When Co8Fe4Si3Ge in Pm-3m is calculated with LAK, the density of states N(E) averaged over approximately EF ± 0.4 eV is 0.165 states/eV per atom, the spin polarisation in the vicinity of the Fermi level is 81.19 %, the highest spin moment of any atom is 3.153 μB and the alloy formation enthalpy from the Fm-3m parent compounds Co2FeSi and Co2FeGe is 2.509 meV per atom.
When tetragonal Mg3IrAu2 (110) in P4/mmm, tetragonal (11.0 Å thick film) is calculated with WC, the theoretical band-gap energy is 0.00 eV.
We ran evGW0@r2SCAN on Al4Ga2PN5 in C2 and found that its theoretical band-gap energy is 1.29 eV.
When Zn substituting for Ga (site 2 of 3) in Sr2Rh3PtGa4 in P-4m2 (1 in 16) is calculated with r2SCAN, the ΔE_sub is 0.46 eV.
When Ba substituting for W in WAl5 in P6322 (1 in 8) is calculated with MACE-MPA-0 (machine-learned potential), the ΔE_sub is 4.38 eV.
When a neutral aluminum-on-antimony antisite defect (AlSb) (next to 2 Ga and 2 In) in tetragonal InGa2AlSb4 in P-4m2, tetragonal (pure-element reservoirs, 32-atom supercell) is calculated with TM (remark: doubtful: it includes the strain energy of another functional's geometry), the formation energy E_f is 1.73 eV.
We ran LDA on a 2D sheet of rhombohedral Hf3VTe8 in R-3m, rhombohedral (2-layer slab) (remark: doubtful) and found that its highest spin moment of any atom is 1.398 μB.
We ran HSE06 on tetragonal La4In2O (100) in I4/mmm, tetragonal (4.9 Å thick film) and found that its vacuum work function is 2.49 eV.
We ran HSE12s on Rb3Na2AuSb2 in R-3m and found that its theoretical maximum bandgap in the neighbourhood of the Fermi energy is 1.327 eV and its theoretical HOMO-LUMO energy gap ΔEHL is 1.327 eV.
When monoclinic Sn2SiSe4 in Cm, monoclinic is calculated with AM05 (remark: doubtful: it includes the strain energy of another functional's geometry), the formation energy is -0.38 eV atom⁻¹.
We ran PBEsol on monoclinic Pb4Cd2Te5Se in C2/m, monoclinic and found that its formation energy is -0.35 eV atom⁻¹.
We ran optB86b-vdW on monoclinic Ti2Cu3Ga in P2/m, monoclinic and found that its density of states N(E) averaged over approximately EF ± 0.4 eV is 0.939 states/eV per atom, its spin polarisation in the vicinity of the Fermi level is 7.02 % and its highest spin moment of any atom is 0.706 μB.